First-principles data

## CV2 (space group P-3m1), +3% uniaxial strain along [0001], other dimensions held
r²SCAN results
mean distance to the nearest neighbour: 2.028 Å
shortest distance from V to its first shell of neighbours: 2.028 Å
longest distance from V to its first shell of neighbours: 2.028 Å

## K2Li2TiSe4 (space group C222)
B3LYP results
calculated smallest direct gap: 3.076 eV

## Rb2PdTeSe (space group Imm2)
TASK results
remark: doubtful
hole mass (harmonic mean over directions): 1.285 m_e

## AgCu2Pt (space group Ama2)
SCAN results
density of states within about 0.2 eV of the Fermi level: 0.334 states/eV per atom

## β-lutetium disilicate, +3% biaxial strain in the (100) plane, other dimensions held
r²SCAN results
mean distance to the nearest neighbour: 1.756 Å
shortest distance from Si to its first shell of neighbours: 1.635 Å
longest distance from Si to its first shell of neighbours: 1.653 Å

## CuAl (space group P4/mmm)
MS-PBEl results
calculated band gap: 0.00 eV
expt.: CuAl (body-centered orthorhombic): band gap = 0 eV (metallic, no gap)

## Ga2AlB2As5 (space group Cm)
r²SCAN results
volume: 18.9 Å³ per atom

## ordered CdAs1.5P0.5 (space group C2)
PET-MAD-S 1.6 (machine-learned potential) results
transverse speed of sound in a polycrystal: 2.020 km/s
elastic Debye temperature: 229.7 K

## Sc5AlN6 (space group Cmmm)
HSE results
volume: 10.9 Å³ per atom

## ordered Sn0.2Ge0.7Si0.1 (space group P1)
GGA-PBEsol results
shear modulus (Hill average): 41.04 GPa
Young's modulus (Hill average): 100.9 GPa
highest zone-centre vibration of the computed cell: 366.6 cm⁻¹
energy of mixing from Ge9Si and Sn9Si in the I-4 structure: 20.04 meV/atom
Poisson's ratio (Hill average): 0.229
Vickers hardness (empirical estimate): 6.197 GPa

## NbNiGe (space group P63mc), on the lattice of ZrNiGe
r²SCAN results
resistivity from phonons at 300 K (in the basal plane): 207.9 μΩ cm
resistivity from phonons at 300 K (along c): 57.38 μΩ cm
electron-phonon coupling constant λ: 0.513
electrons' mean free path at 300 K: 3.250 nm

## Hf3TaAs (space group Pm-3m)
SOGGA results
energy of formation: 0.40 eV per atom

## PbGeSi6 (space group Cm)
MACE-MPA-0 (machine-learned potential) results
volume: 22.9 Å³ per atom

## In3Al2N3Sb2 (space group R3m)
PET-OMat-S (machine-learned potential) results
volume: 19.9 Å³ per atom

## AlB2-type titanium diboride
DFT-LDA results
lowest optical phonon at the zone centre (negative if imaginary): 535.6 cm⁻¹

## MgBe2Se3 (space group Cc)
RS-DDH results
calculated band gap: 3.83 eV